Calculated properties

At the DFT (r2SCAN) level, BaRhSbO6 [P312] shows a r.m.s. amplitude of thermal vibration of O along the c-axis at T = 298 K of 0.102 angstrom and a square root of the mean-square displacement (MSD) of O along an axis normal to c at 298 K of 0.097 angstrom.
According to DFT (r2SCAN), Ba5Bi2O10 [#9] has an rms displacement u_rms of O along [100] at T = 298 K of 0.136 angstrom, an rms displacement u_rms of O along [010] at T = 298 K of 0.128 angstrom and a r.m.s. amplitude of thermal vibration of O along the c-axis at T = 298 K of 0.119 angstrom.